bare W(110), intact adsorbed hexafluorobutadiene, coverage 0.88 per nm²; r2SCAN on r2SCAN+rVV10 geometries (remark: at best metastable, as a reacted form is lower); surface work function in the presence of the adsorbate 5.34 eV
clean, distorted cubic TaN(100) surface, intact adsorbed Si2H6, adsorbate coverage of 0.65 per nm²; r2SCAN on r2SCAN+rVV10 geometries (remark: the thin slab distorts; the surface is metastable, as it has a lower form; at best metastable, as a reacted form is lower); surface work function in the presence of the adsorbate 3.41 eV
O-covered Ir(111) (0.25 ML, fcc sites, 2×2), intact adsorbed SiMe3F, adsorbate coverage of 0.98 per nm²; r2SCAN on r2SCAN+rVV10 geometries; surface work function in the presence of the adsorbate 4.75 eV
(0001) surface of ruthenium with every fcc hollow occupied by one hydrogen atom, intact adsorbed aniline, adsorbate coverage of 0.99 per nm²; r2SCAN on r2SCAN+rVV10 geometries; surface work function in the presence of the adsorbate 4.79 eV